DFT results

Within DFT-r2SCAN, the RuIr2Te6(001) surface [C2/m] is found to have a work function φ of 4.66 eV. Zr6CN3 [R3] (gap: HSE06, wavelength: 248, period: 100, width: 30, height: 300) was studied in r2SCAN, with independent particles, where its refractive index n of the film at 248 nm equals 2.51 and its film extinction coefficient at 248 nm equals 1.79. CuZnW2O8 [P-1] was studied in r2SCAN, with HSE06's ε∞, where its maximum phonon frequency ω_max at Γ (with NAC) equals 934 cm⁻¹ and its birefringence Δn at zero frequency equals 0.92. Within G0W0@r2SCAN, Heusler LiAg2Sn is found to have an excited-electron lifetime at 2 eV from one-shot GW of 29.7 fs, a hot-electron inelastic mean free path at 2 eV calculated with G0W0 of 24.3 nm, a hot-electron inelastic mean free path at 5 eV calculated with G0W0 of 4.05 nm, a G0W0 hole lifetime at 2 eV of 8.7 fs and a G0W0 hole inelastic mean free path at 2 eV of 8.0 nm.